Simulation summary

crystal & symmetry & case & method & remark & result & experiment \\
\hline
AgAlO2 & P63/mmc & - & HSE03 & - & calculated smallest direct gap 3.956 eV & - \\
ordered PbTe$_{0.25}$Se$_{0.75}$ & #221 & - & HSE06 hybrid DFT & - & calculated band gap 0.6 eV & - \\
delta-TiH2 & Fm-3m & at 6 GPa & DFT (PBEsol) & without LO-TO splitting & highest zone-center phonon 1361 cm-1 & - \\
cubic barium chloride & - & - & PET-OMAD-S (machine-learned potential) & without LO-TO splitting & highest zone-center phonon 158 cm-1 & - \\
ZnTe & F-43m & -2.4% biaxial strain in the (001) plane & DFT (PBEsol) & - & electron effective mass 0.09 m_e & unstrained ZnTe (F-43m): electron mass = 0.12 m_e (weighted average over directions) \\
Y-Cu compound YCu & #166 & - & PET-OMAD-S (machine-learned potential) & - & shear modulus (Hill average) 33.72 GPa; Young's modulus (Hill average) 87.59 GPa; elastic constant C11 119.2 GPa; elastic constant C12 50.45 GPa; elastic constant C13 47.94 GPa; elastic constant C33 121.8 GPa & - \\
Cs$_3$Br$_2$Cl & #164 & - & DFT-LDA & - & mean electronic relative permittivity 3.315; long-wavelength refractive index (mean over directions) 1.821; birefringence (extraordinary less ordinary index) 0.000 & - \\
zirconium tungsten germanide ZrWGe$_2$ & #187 & - & DFT (PBE) & - & calculated band gap 0.0 eV & - \\
ordered In$_{0.75}$Ga$_{0.25}$Sb & #215 & - & DFT (PBEsol) & - & shear modulus (Hill average) 22.19 GPa; Young's modulus (Hill average) 57.12 GPa; highest zone-centre vibration of the computed cell 193.9 cm⁻¹; energy of mixing from GaSb and InSb in the F-43m structure 10.19 meV/atom; Poisson's ratio (Hill average) 0.287; Vickers hardness (empirical estimate) 3.350 GPa & - \\
YScGaN3 & P3m1 & - & DFT-LDA & - & formation energy -1.5 eV/atom & - \\
titanium scandium nitride Ti$_2$ScN & #194 & - & PET-OMat-S (machine-learned potential) & - & lowest optical phonon at the zone centre (negative if imaginary) 46.47 cm⁻¹ & - \\
ordered In$_{0.25}$Al$_{0.75}$As & #215 & - & DFT (PBEsol) & - & Poisson's ratio (Hill average) 0.278; Vickers hardness (empirical estimate) 5.361 GPa; longitudinal speed of sound in a polycrystal 5.199 km/s; transverse speed of sound in a polycrystal 2.885 km/s; elastic Debye temperature 331.2 K & - \\
rock-salt scandium monoselenide & #225 & - & SCAN & - & density of states within about 0.4 eV of the Fermi level 0.553 states/eV per atom & - \\
Ru-Cu-Al compound RuCuAl$_4$ & #97 & - & r2SCAN meta-GGA & - & density of states within about 0.2 eV of the Fermi level 0.462 states/eV per atom; Drude plasma energy (mean over directions) 5.928 eV; Drude plasma energy (in the basal plane) 6.560 eV; Drude plasma energy (along c) 4.400 eV; resistivity times mean free path, ρλ (mean over directions) 9.641 10⁻¹⁶ Ω m²; resistivity times mean free path, ρλ (in the basal plane) 7.986 10⁻¹⁶ Ω m² & - \\
magnesium germanium nitride (MgGeN$_2$) & #156 & ε$_{biax}$ = -0.8% in the (0001) plane & DFT (PBEsol) & - & energy relative to the unstrained cell 1.643 meV/atom; mean in-plane stress, positive in tension -2.624 GPa & - \\
lanthanum bismuthide (LaBi) & #225 & - & DFT (PBEsol) & - & shear modulus (Hill average) 28.25 GPa; Young's modulus (Hill average) 71.94 GPa; elastic constant C11 133.0 GPa; elastic constant C12 12.79 GPa; elastic constant C44 16.11 GPa; highest zone-centre vibration of the computed cell 122.5 cm⁻¹ & - \\